When Bi3Te2S (P-3m1) is calculated with r²SCAN+rVV10, the maximum plasma frequency over all directions is 0.39 eV.
We ran r²SCAN, harmonic on Ba2Mg3F10 (C2/m) and found that its r2SCAN frequency of the lowest optical mode at Γ (negative values denote imaginary frequencies) is 52 cm⁻¹, its r2SCAN wavenumber of the highest optical mode at Γ excluding the non-analytical term is 537 cm⁻¹, its ω_min at cell-doubling q-points (r2SCAN, negative if imaginary) is 32 cm⁻¹, its frequency of the leading phonon instability in r²SCAN (negative, 0 if no mode is unstable) is 0 cm⁻¹, its upper limit of the r2SCAN phonon spectrum is 571 cm⁻¹ and its first moment of the normalized r2SCAN phonon density of states is 270 cm⁻¹.
When antiperovskite Mn3IrN (Pm-3m) is calculated with DFT (r2SCAN), the shear modulus of elasticity is 106 GPa and the Young's modulus of elasticity is 264 GPa.
When ThB2C (P6/mmm) (spin polarization neglected) is calculated with DFT (r2SCAN), the heat of formation is -0.53 eV atom⁻¹.
We ran r²SCAN+rVV10 on Sr4CdTl3 (I4/mmm) and found that its heat of formation is -0.49 eV atom⁻¹.
When AgCdInS3 (Cm) is calculated with HSE06 with spin-orbit coupling where it matters, at 300 K, the hole density-of-states effective mass (HSE06) is 2.68 m_0.
We ran DFT (r2SCAN) on a (0001)-oriented MgPt3Ga3 surface (R-3) and found that its specific surface energy is 1.05 J/m^2.
We ran r²SCAN+rVV10 on LaHfRh (Pnma) and found that its B0 is 84 GPa.